Formula; Case; Method; Remark; Bulk stress σxx at the same strain (x along the 5.16 Å in-plane cell edge, tension positive) [GPa]; in-plane stress σ orthogonal to the 5.16 Å cell vector (bulk reference at the same strain, + tensile, − compressive) [GPa]; in-plane shear stress along the 5.16 Å cell axis (absolute value, bulk reference at the same strain) [GPa]; Surface excess stress parallel to the cell edge of length 5.16 Å (positive values indicate tension) [N/m]; Transverse surface stress (90° to the 5.16 Å cell axis, tensile > 0) [N/m]; Absolute shear surface stress along the 5.16 Å lattice vector [N/m]
freestanding ZrO2 membrane with (100) faces and 6 cation layers, derived from the antipolar orthorhombic Pbca polymorph; indexed on a 10.1 × 5.3 × 5.1 Å cell, at +1.5% biaxial strain, bare; r2SCAN+rVV10; not checked against measurements; 5.73; 6.16; 0.01; -2.77; 0.00; 0.00